Simulation summary

C2CsI3N2 (Pmmn)
functional: r2SCAN+rVV10
density ρ: 3.87 g/cm^3
decomposition energy (negative if stable): 457 meV per atom
cohesive energy per atom: 3.80 eV/atom

Cl7Cr3S (P3m1)
functional: r2SCAN+rVV10
density ρ: 3.09 g/cm^3
decomposition energy (negative if stable): 15 meV per atom
cohesive energy per atom: 3.63 eV/atom

K2Cd(N3)4 (I-4)
functional: r2SCAN
density ρ: 2.21 g/cm^3
decomposition energy (negative if stable): 244 meV per atom
cohesive energy per atom: 3.88 eV/atom

AlIn2N3 (Cmc2_1)
functional: r2SCAN
density ρ: 6.08 g/cm^3
decomposition energy (negative if stable): 12 meV per atom
cohesive energy per atom: 4.39 eV/atom

ordered PtSe0.75S0.25 (P-42m)
functional: r2SCAN+rVV10
density ρ: 10.56 g/cm^3
decomposition energy (negative if stable): 54 meV per atom
cohesive energy per atom: 4.82 eV/atom

Ba2O6SnW (R3)
functional: r2SCAN
density ρ: 6.61 g/cm^3
decomposition energy (negative if stable): 145 meV per atom
cohesive energy per atom: 5.75 eV/atom

Ba4Nb4O11 (P4/mmm)
functional: r2SCAN
density ρ: 6.58 g/cm^3
cohesive energy per atom: 6.38 eV/atom
DOS at E_F: 0.25 per eV per atom

ClCrI (C2/c)
functional: r2SCAN+U
density ρ: 4.00 g/cm^3
decomposition energy (negative if stable): 10 meV per atom

KCaBi (P-62m)
functional: r2SCAN+rVV10
density ρ: 4.33 g/cm^3
decomposition energy (negative if stable): 97 meV per atom
cohesive energy per atom: 2.67 eV/atom

AsCaGeNi2 (P4/nmm)
functional: r2SCAN+rVV10
density ρ: 6.29 g/cm^3
decomposition energy (negative if stable): 22 meV per atom
cohesive energy per atom: 4.50 eV/atom
DOS at E_F: 0.61 per eV per atom

AgCO5Rb5 (Pmm2)
functional: r2SCAN
density ρ: 3.54 g/cm^3
decomposition energy (negative if stable): 39 meV per atom
cohesive energy per atom: 3.78 eV/atom

B2H3Ni8Y2 (P6mm)
functional: PBE
density ρ: 6.94 g/cm^3
decomposition energy (negative if stable): 6 meV per atom
cohesive energy per atom: 4.81 eV/atom
DOS at E_F: 0.22 per eV per atom